Ta3Si2 (P4/mbm, #127) by r2SCAN meta-GGA => incompressibility 224 GPa
RuRhAl2 (P4/mmm, #123) by SG4 => incompressibility 217 GPa
AgAlTeSe (I2_12_12_1, #24) by HSE06 hybrid DFT => incompressibility 50 GPa
Sr2CaO3 (P-3m1, #164) by DFT (PBEsol) => incompressibility 100 GPa
V7Rh (I4/mmm) by SevenNet-0 (machine-learned potential) => incompressibility 200 GPa
BeHg3TeS3 (R3m) by r2SCAN meta-GGA => incompressibility 52 GPa
GaAlSTeSe (P1, #1) by DFT (PBEsol) => incompressibility 29 GPa
Sc3InS6 (R3, #146) by MACE-MPA-0 (machine-learned potential) => incompressibility 76 GPa
AuAgIn4 (P4/mmm) by DFT (PBEsol) => incompressibility 62 GPa
Ca4Ga8SnGe3 (I4/mmm, #139) by PET-MAD-S 1.6 (machine-learned potential) => incompressibility 45 GPa
NaBa4Ta3O12 (Im-3m, #229) by DFT (PBEsol) => incompressibility 137 GPa
Al2S2Se (I41md) by r2SCAN meta-GGA => incompressibility 33 GPa
RbNbCl6 (R-3m, #166) by PET-MAD-S 1.6 (machine-learned potential) => incompressibility 13 GPa
MgHgZn2Te3Se (P1, #1) by HSE06 hybrid DFT => incompressibility 45 GPa
CaZnAsCl (R-3m) by rVV10 => incompressibility 36 GPa
Y2ZnSi (C2/m) by PET-OMat-S (machine-learned potential) => incompressibility 70 GPa